Calculated properties

mBEEF gives substitutional cobalt on the vanadium site (Co_V) in vanadium monoselenide (space group Cmcm, no. 63) (1 in every 16 substituted) a M_tot per cell of 0.000 Bohr magnetons and a maximum local spin moment of 2.543 Bohr magnetons. r2SCAN gives a neutral nitrogen interstitial (N_i) in Al1 Ga1 N1 P1 (space group Pmn21, no. 31) (simulation box of 32 atoms) (remark: doubtful) a M_tot per cell of 1 Bohr magnetons and a maximum local spin moment of 0.281 Bohr magnetons. r2SCAN predicts that a neutral aluminum-site vacancy (VAl) (site 2 of 3) in Al3 Mo1 N6 W2 (space group P3m1, no. 156) (simulation box of 48 atoms) (remark: doubtful) has a M_tot per cell of 1.868 Bohr magnetons. PBEsol gives substitutional boron on the carbon site (BC) in C1 K1 N6 O2 (space group P-1, no. 2) (1 in every 4 substituted) a M_tot per cell of 1 Bohr magnetons and a maximum local spin moment of 0.129 Bohr magnetons. optB88-vdW gives substitutional zinc on the germanium site (ZnGe) in zirconium germanate (space group I41/a, no. 88) (1 in every 4 substituted) a M_tot per cell of 2 Bohr magnetons and a maximum local spin moment of 0.281 Bohr magnetons. HSE06 gives Br substituting for Te in Sr2OTe (space group Cmcm) (1 in 8) (remark: doubtful) a M_tot per cell of 0.000 Bohr magnetons and a maximum local spin moment of 0.000 Bohr magnetons. LDA gives substitutional iron on the selenium site (FeSe) (site 1 of 2) in ε-indium monoselenide (1 in every 16 substituted) a M_tot per cell of 2.018 Bohr magnetons and a maximum local spin moment of 2.534 Bohr magnetons. HSE06 gives substitutional cadmium on the manganese site (CdMn) in Au1 Mn1 Se4 (space group P2/m, no. 10) (dopant: Cd, 25%) a M_tot per cell of 10.92 Bohr magnetons and a maximum local spin moment of 3.804 Bohr magnetons. mBJ predicts that substitutional sodium on the barium site (NaBa) in scheelite-type barium molybdate (space group I41/a, no. 88) (1 in every 4 substituted) has a M_tot per cell of 1 Bohr magnetons and a maximum local spin moment of 0.378 Bohr magnetons. rVV10 gives Si substituting for S in 1T-HfS2 (space group P-3m1) (1 in 18) (remark: doubtful) a M_tot per cell of 0.500 Bohr magnetons and a maximum local spin moment of 0.169 Bohr magnetons. PBEsol predicts that Cl substituting for Br (5-fold site) in K2NiBr5 (space group P4/mmm) (1 in 20) (remark: doubtful) has a M_tot per cell of 0.020 Bohr magnetons. mBJ gives Sb substituting for S (site 2 of 2) in Sn2S3Se (space group C2) (1 in 18) a M_tot per cell of 1 Bohr magnetons and a maximum local spin moment of 0.364 Bohr magnetons.